Computed values

We ran DFT-r2SCAN on Al3Ni12V (P4/mmm, No. 123) and found that its mean Bader charge (V) is 1.17 e, its mean Bader charge (Ni) is -0.61 e and its mean Bader charge (Al) is 2.04 e.

We ran r²SCAN+U on O6PuRb3Y2 (C2/m, No. 12) and found that its formation energy is -2.93 eV per atom.

We ran DFT-HSE06 on FO10Rb2ScSi4 (I4/m, No. 87) and found that its theoretical least direct gap is 6.67 eV and its theoretical band gap with spin-orbit coupling is 6.61 eV.

We ran DFT-HSE06 on FeO24P6Sb2V3 (P1, No. 1) and found that its theoretical band gap is 2.37 eV.

We ran DFT-r2SCAN on AlCu6Si (Pmm2, No. 25) and found that its absorption of a small sphere in water (400 to 700 nm) is 22 μm²/μm³ and its absorption of a small sphere in water (700 to 1350 nm) is 2.2 μm²/μm³.

We ran r²SCAN+rVV10 shifted to the HSE06 gap on C12H10BiBr3N2 (P-1, No. 2) and found that its refractive index at long wavelengths is 2.03, its electronic permittivity is 4.10, its refractive index at 589 nm is 2.15, its birefringence at long wavelengths is 0.374, its birefringence at 589 nm is 0.517 and its Abbe number is 9.0.

We ran r²SCAN+U+rVV10 shifted to the HSE06 gap on KZnMnCl5 (C2/c) and found that its refractive index at 589 nm (at 9° from a) is 1.73, its refractive index at 589 nm (along b) is 1.74 and its refractive index at 589 nm (nearly perpendicular to the ab plane) is 1.76.

When Al4Ir2RhTi (R-3m, No. 166) is calculated with DFT-r2SCAN, the magnetic moment is 0.00 μB per atom.